With SOGGA, we obtain for a platinum substitutional on nickel (site 1 of 2) in hexagonal HfTaNi6 (space group P-6m2, #187) (1 in 18) an energy of substitution of -0.65 eV.